Calculated properties

Si(100)-(2×1), with one OH and one H on each dimer, and every OH on the same side of the row versus methylated amorphous SiO2 (a model of SiOCH), with 2.8 Si-CH3 and 1.4 OH per nm², initial uptake of bis(ethylcyclopentadienyl)ruthenium after the inhibitor (dimethylamino)trimethylsilane (100 Pa; a layer with a one-molecule gap in each cell wherever it stays, which leaves SiOCH with none), precursor at 10 Pa by transition-state theory on r2SCAN+rVV10 (no better than guessing on published processes) (remark: this method missed its lab check on sticking probabilities; first steps on ideal surfaces, not a film's selectivity; one patch of a glass that a learned potential made; the slab may have a lower form; this approach missed its lab check on selectivity; uptake on SiOCH may be too high) -> log10 of the uptake rate on hydroxylated Si over that on SiOCH (250 °C) -14.5, log10 of the uptake rate on hydroxylated Si over that on SiOCH (350 °C) -13.3